First-principles data

zinc-blende AlP (F-43m), (110) surface, 9.7 Å film by DFT (PBE) => ionization energy 5.72 eV
ordered Sn0.5Si0.5O2 (No. 30) by DFT (PBEsol) (remark: doubtful: the cell and its end members may not have kept one structure) => mixing energy relative to SnO2 and SiO2 in the Pbcn structure 98.99 meV atom⁻¹
Ag2S(100) surface (No. 63), 4.7 Å film by DFT (PBEsol) => theoretical energy band gap 2.04 eV [measured: bulk Ag2S (α, monoclinic): band gap 1.0 eV (298 K, approximate)]
ordered AlP0.4As0.6(100) surface (No. 119), 4.0 Å film by r2SCAN meta-GGA => theoretical lowest direct bandgap 2.510 eV
ordered Hf0.5Zr0.5S1.5Te0.5, neutral antisite Te on the S sublattice (site 2 of 3) in a sheet, 36-atom cell, from the pure elements by r2SCAN meta-GGA => ΔEf 1.24 eV
MgV2O6(110) surface (No. 12), 12.7 Å film by DFT-LDA => EA 5.08 eV
ordered In0.5Ga0.5Se (No. 156), Ge substituting for Ga (site 4 of 4), 25% Ge by PBE+D3(BJ) => length of lattice vector a 3.938 Å, lattice parameter c 32.56 Å, ⟨d⟩ from the doped site to its 4 NNs 2.527 Å, ΔV_atom/V_atom 1.418 %
rock-salt SrO by HSE06@PBE => theoretical energy band gap 5.01 eV [measured: band gap 5.8 eV]